Simulation summary

We ran RPBE ΔSCF on r²SCAN+rVV10 geometries on a surface W atom (bonded to 10 W, and to O and N of the adsorbate; 0.1 Å above the adsorbate-free surface's top heavy atom) beside reacted N2O (split into N2 (on W) and O (on W)) on adsorbate-free W (110) facet (coverage 0.88 per nm²) (remark: its lab check passed, but had no case like this; other products may be lower) and found that its BE(W 4f7/2) relative to the Fermi edge with single-line experimental calibration is 31.82 eV and its W 4f7/2 CLS relative to the substrate component is 0.43 eV.